First-principles data

compound, symmetry, system, theory, remark, formation energy [eV]
WMoAl10, "P312, #149", "V_Al^{×} (site 5 of 5), 36-atom cell, μi = μi(pure element)", DFT (PBE), doubtful: it includes the strain energy of another functional's geometry, 2.0
Ga3PAsSb, "P3m1, #156", "V_Ga^{×} (next to 3 As and 1 Sb), 24-atom cell, μi = μi(pure element)", DFT (PBE), -, 2.3
Zr3Sn, "Fm-3m, #225", "Sn_Zr^{×} (next to 8 Zr), supercell size: 32 atoms, chemical potential limit: Zr-rich", PET-OMat-S (machine-learned potential), -, -0.9
Ga4PAs3, "R3m, #160", "V_P^{×}, 32-atom cell, μi = μi(pure element)", DFT (PBEsol), doubtful, 3.0
cubic BaSnO3, "Pm-3m, #221", "V_Ba^{×}, 35-atom cell, μi = μi(pure element)", DFT (PBEsol), -, 9.1
Sn2GeSeTe2, "P3m1, #156", "O_i^{×}, 24-atom cell, μi = μi(pure element)", DFT (PBEsol), -, -0.9
SnGeO4, "Cmmm, #65", "V_Sn^{×}, 24-atom cell, μi = μi(pure element)", AM05, doubtful: it includes the strain energy of another functional's geometry, 10.2
NaPt2Se3, "P6_3mc, #186", "V_Pt^{×} (4-fold site), 24-atom cell, μi = μi(pure element)", revTPSS, doubtful: it includes the strain energy of another functional's geometry, 1.4